| compound | symmetry | functional | remark | result | observed |
|---|---|---|---|---|---|
| ceria (CeO2) | Fm-3m | HSEsol | - | maximum Gamma-point phonon wavenumber with the LO-TO correction 599 cm^-1; ν_LO(Γ) 599 cm^-1 | zone-centre LO phonon 597 cm⁻¹ (fluorite) |
| Nb2CAs MAX phase | - | LAK | the same as without the splitting, since it is a metal in LAK | maximum Gamma-point phonon wavenumber with the LO-TO correction 582 cm^-1 | - |
| WZnO4 | P2/c, #13 | revPBE+D3 | - | maximum Gamma-point phonon wavenumber with the LO-TO correction 876 cm^-1 | - |
| zinc blende GaSb | - | r2SCAN+rVV10 | - | maximum Gamma-point phonon wavenumber with the LO-TO correction 235 cm^-1; ν_LO(Γ) 235 cm^-1 | zone-centre LO phonon 29.2 meV (electron tunneling) |